First-principles data

| crystal | symmetry | case | method | remark | result |
|---|---|---|---|---|---|
| SrCaPbTiO6 | I-4 | - | GGA-PBEsol | doubtful | directionally averaged hole effective mass (harmonic mean) 6.441 mₑ |
| SnGe3I8 | R-3m | - | rVV10 | doubtful | directionally averaged hole effective mass (harmonic mean) 1.170 mₑ |
| Zn6Se2STe3 | P31m | - | GGA-PBEsol | - | directionally averaged hole effective mass (harmonic mean) 0.215 mₑ; G_VRH 25.84 GPa; aggregate Young's modulus Y (VRH) 67.39 GPa; frequency of the highest optical mode at Γ in the computed cell 297.6 cm-1; ΔH_mix relative to Zn2SeTe (P3m1) and Zn2STe (P3m1) -1.542 meV atom⁻¹ |
| CdMnCl4 | C2/m | two-dimensional crystal, number of layers: 2 | LDA+U | doubtful | directionally averaged hole effective mass (harmonic mean) 1.104 mₑ |
| defect stannite ZnIn2Se4 | - | - | r²SCAN | - | directionally averaged hole effective mass (harmonic mean) 0.322 mₑ |
| In2ClBr | Amm2 | - | vdW-DF-cx | - | directionally averaged hole effective mass (harmonic mean) 0.328 mₑ |
| Hf2SnGeO8 | Immm | - | r²SCAN | - | directionally averaged hole effective mass (harmonic mean) 1.694 mₑ; G_VRH 108.5 GPa; aggregate Young's modulus Y (VRH) 280.3 GPa; frequency of the highest optical mode at Γ in the computed cell 802.4 cm-1; ΔH_mix relative to HfGeO4 (Cmmm) and HfSnO4 (Cmmm) 4.712 meV atom⁻¹; νH 0.291 |
| InGaS2 | P63mc | - | WC | - | directionally averaged hole effective mass (harmonic mean) 0.278 mₑ |
| Al3In2BN6 | P1 | - | GGA-PBEsol | - | directionally averaged hole effective mass (harmonic mean) 1.823 mₑ; G_VRH 108.5 GPa; aggregate Young's modulus Y (VRH) 275.0 GPa; frequency of the highest optical mode at Γ in the computed cell 796.0 cm-1; ΔH_mix relative to AlInN2 (Cm) and AlBN2 (Cm) 37.30 meV atom⁻¹; νH 0.267 |
| MgGeBr6 | R3 | - | PBEsol+D3(BJ) | doubtful | directionally averaged hole effective mass (harmonic mean) 1.438 mₑ |
| Hf2Si3GeN8 | Cm | - | GGA-PBEsol | - | directionally averaged hole effective mass (harmonic mean) 0.969 mₑ; ΔH_mix relative to HfGe2N4 (R3m) and HfSi2N4 (R3m) 14.78 meV atom⁻¹ |
| Si2Se3S | C2 | - | PBE+D3 | - | directionally averaged hole effective mass (harmonic mean) 0.893 mₑ |
| HfZrTi2S8 | P1 | - | PW91 | - | directionally averaged hole effective mass (harmonic mean) 0.403 mₑ |
| TiSi3C4 | P-43m | - | GGA-PBEsol | - | directionally averaged hole effective mass (harmonic mean) 1.044 mₑ; G_VRH 109.1 GPa; aggregate Young's modulus Y (VRH) 277.8 GPa; frequency of the highest optical mode at Γ in the computed cell 808.9 cm-1; ΔH_mix relative to SiC (F-43m) and TiC (F-43m) 122.0 meV atom⁻¹; νH 0.273 |
| Mg2SnGeO6 | R3 | - | PBE+D3(BJ) | - | directionally averaged hole effective mass (harmonic mean) 2.207 mₑ; frequency of the highest optical mode at Γ in the computed cell 641.9 cm-1; ΔH_mix relative to MgGeO3 (R32) and MgSnO3 (R32) -1.358 meV atom⁻¹ |
| PbCd2SeTe2 | Cm | - | LAK | - | directionally averaged hole effective mass (harmonic mean) 0.554 mₑ |